DFT results

[r2SCAN] scandium antimonide (Sc5Sb) (Cmmm, #65): site-resolved magnetic moment (Sb) = -0.05 μB
[r2SCAN] zirconium gold carbide (Zr4AuC2) (Cmcm, #63): ε_1 at 633 nm = 0.93, Im(ε) at 633 nm = 11
[HSE06] rubidium lithium cerium sulfide (RbLiCe2S4) (Cmcm, #63): calculated minimum vertical gap between the valence and conduction bands = 2.63 eV
[r2SCAN] intermetallic ScCu5Al7 (Imm2, #44): free-carrier plasma energy without interband screening = 4.56 eV, smallest principal value of unscreened ħω_p = 3.94 eV, lowest plasmon energy = 16.49 eV, solar absorptivity of the opaque material = 36 %, daylight transmission at 10 nm thickness = 14 %, spectral width of the indefinite-permittivity range = 0.00 eV